Calculated properties

We ran r²SCAN on Ba2P2TeO9 (P-1) and found that its main component Vzz of the EFG tensor at Te is -53.1 ×10²¹ V/m² and its EFG asymmetry (Te) is 0.10.